Q: What does r²SCAN give for Cu5ZnO6 in #38?
A: The E_form is -0.7 eV/atom.

Task: estimate the SevenNet-l3i5 (machine-learned potential) result for Al4PAs3 in Amm2.
Answer: mean atomic volume 23 Å^3/atom

Q: What does MACE-MPA-0 (machine-learned potential) give for Hf2CoPd3Si4 in #21?
A: The mean atomic volume is 15 Å^3/atom.

Q: What does PET-OMAD-S (machine-learned potential) give for LiPt6Cd in P4/mmm?
A: The bulk modulus B0 is 202 GPa.